Zr3Zn (Pm-3m) / PET-OMat-S (machine-learned potential) / bulk modulus: 83 GPa
Nb10CoIr (C2/m) / MACE-MPA-0 (machine-learned potential) / bulk modulus: 212 GPa
CoBi2O6 (P-31m) / HSE06 hybrid DFT / bulk modulus: 121 GPa
AgAl3 (Cmcm) / DFT (PBEsol) / bulk modulus: 92 GPa
Mg2ScCu (P4mm) / PET-OMat-S (machine-learned potential) / bulk modulus: 51 GPa
GaAlB2Sb4 (Pmm2) / DFT (PBEsol) / bulk modulus: 72 GPa
CaLuS2 (P63/mmc) / DFT (PBEsol) / bulk modulus: 81 GPa
Ta2NbIr (Ama2) / PET-OMAD-S (machine-learned potential) / bulk modulus: 226 GPa
Ba2CuZnGe2 (P-6m2) / DFT (PBEsol) / bulk modulus: 48 GPa
RbCdIrBrCl5 (P1) / HISS / bulk modulus: 18 GPa
Ga3AlSb3As (Pm) / DFT (PBEsol) / bulk modulus: 55 GPa
Ti6Fe4ZnIn (I4/mmm) / DFT (PBEsol) / bulk modulus: 160 GPa
Ba2La2Ag2SeS5 (Cm) / DFT (PBEsol) / bulk modulus: 53 GPa
Sc6BiSb2S3 (C2/m) / PET-MAD-S 1.6 (machine-learned potential) / bulk modulus: 77 GPa
PbSi7C8 (R3m) / PET-OMat-S+D3(BJ) (machine-learned potential) / bulk modulus: 194 GPa
cubic BaNbO3, at 5 GPa / PET-OMAD-S (machine-learned potential) / bulk modulus: 199 GPa
Ba2Y2LiAg3 (I4mm) / DFT (PBEsol) / bulk modulus: 36 GPa
LiBiOSe (P4/nmm) / rVV10 / bulk modulus: 63 GPa
CuTeF6 (Fm-3m) / DFT (PBEsol) / bulk modulus: 76 GPa
LiCd2InS4 (I-42m) / DFT (PBEsol) / bulk modulus: 48 GPa
Au2ZnIn2Se4S (Cm) / r2SCAN meta-GGA (remark: doubtful: this method may have relaxed the cell to another structure than the given one) / bulk modulus: 45 GPa
TaNb2V2 (Cm) / DFT (PBEsol) / bulk modulus: 189 GPa
La2PdZnO6 (R-3) / r2SCAN meta-GGA / bulk modulus: 168 GPa
Nb3Mo5 (Cmmm) / DFT (PBEsol) / bulk modulus: 243 GPa